DFT results

Calculations on NaLi2AgIn2Ga2S8 (C2, No. 5) with PET-OMAD-S (machine-learned potential) yield a transverse acoustic velocity vT in polycrystalline form of 2.061 km/s and an elastic Debye temperature θD of 244.6 K.
With HSE06 hybrid DFT, we obtain for Sn3SbBi3 (P-1, No. 2) a mean density of states in a window of roughly ±0.4 eV centred on EF of 0.468 states/eV per atom.
Calculations on Mn3Se4Te2 (P3m1, No. 156) with rVV10 yield a lattice parameter a of 3.673 Å and a c of 17.68 Å.
With GGA-PBEsol, we obtain for Sb2ScAlO6 (R3m) a compression modulus of 99 GPa.
With r2SCAN meta-GGA, we obtain for La2YAg (C2/m, No. 12) a mean density of states in a window of roughly ±0.4 eV centred on EF of 1.123 states/eV per atom.
With MACE-MPA-0 (machine-learned potential), we obtain for Cl on the S site (Cl_S) in Cu2Al2STe3 (C2, No. 5) (1-in-4 replacement) a ΔE_sub of 0.48 eV.
Calculations on a neutral native Zr interstitial (Zr_i) in Hf4ZrS10 (P-3m1, No. 164) (60-atom simulation cell, with respect to the elemental phases) with GGA-PBEsol (remark: doubtful: it includes the strain energy of another functional's geometry) yield an energy of formation of -1.70 eV.
With vdW-DF3-opt2, we obtain for Pb substituting for Ga in HfZn3Ga3 (R-3m) (1 in 12) (remark: doubtful: it includes the strain energy of another functional's geometry) a ΔE_sub of 1.01 eV.
Calculations on a sheet of TiCl2 (R3m) (4 layers) with HSE06+D3(BJ) (remark: doubtful) yield an electron affinity (EA) of 3.23 eV.
With GGA-PBEsol, we obtain for YFeB (P4/nmm, No. 129) a lattice parameter a of 3.513 Å, a c of 7.560 Å, a density of 5.537 g/cc, an average nearest-neighbor distance of 2.277 Å and a shortest interatomic distance of 2.014 Å.
With DFT-LDA, we obtain for a neutral He interstitial in Cs2LiMnH6 (P-3) (30-atom cell) a total magnetization of the cell of 6 μB and a largest local magnetic moment (spin contribution) of 1.998 μB.
With DFT-LDA, we obtain for the (101) surface of Fe2IrAl3 (P4/mmm) (11.0 Å film) a mean density of states in a window of roughly ±0.2 eV centred on EF of 0.728 states/eV per atom, a spin polarization near the Fermi level of -30.65 % and a largest local magnetic moment (spin contribution) of 2.739 μB.